At the r2SCAN meta-GGA level, a neutral V_Ta center (site 1 of 2) in tetragonal Ta2MoAlN2 (space group P4/nmm) (48-site supercell, all Δμ = 0 relative to the elemental phases) (remark: doubtful) shows a formation energy of 2.59 eV.